1. Ag in Fm-3m, +1.5% biaxial strain in the (110) plane: MS-B86bl density of states within about 0.2 eV of the Fermi level 0.267 states/eV per atom, mean Fermi velocity 14.22 10⁵ m/s, energy relative to the unstrained cell 3.460 meV/atom, mean in-plane stress, positive in tension 2.297 GPa
2. Si2ZrGeO8 in I-42m: revTPSS calculated smallest direct gap 3.786 eV
3. FeIrO4 in I41md: PBEsol calculated band gap 0.0 eV
4. Al5GaP5As in Pmm2, +4.5% shear strain between [001] and [010]: HSE06 calculated band gap 1.9 eV
5. Ti3W3Al2C4 in P3m1: LDA volume 12 Å³/atom
6. ZrS2 in R-3m: LDA calculated smallest direct gap 1.417 eV
7. C2H6IP in Pbca: PET-OMAD-S+D3(BJ) (machine-learned potential) (remark: without LO-TO splitting) highest zone-center phonon 3039 cm-1
8. W2TiSe4Te2 in P3m1: r2SCAN+rVV10 density 7.847 g/cm³, mean distance to the nearest neighbour 2.610 Å, lattice constant a 3.398 Å, lattice constant c 20.88 Å, mean distance from the Ti site to its 6 nearest neighbours 2.729 Å